{"formula": "wurtzite AlN", "sg": "P6₃mc", "case": "pair made of a missing nitrogen atom and substitutional yttrium on the aluminum site, charge +2, spin 1/2, about Cs symmetry, nucleus: Al with 4 N at 1.86 to 1.91 Å, 2.92 Å from the atom with the most spin, mean of 2 alike", "xc": "r2SCAN on HSE06 geometries", "quadrupole coupling eQVzz/h of ²⁷Al [MHz]": -3.77, "net spin on the atom (in its Voronoi cell) [electrons]": 0.004}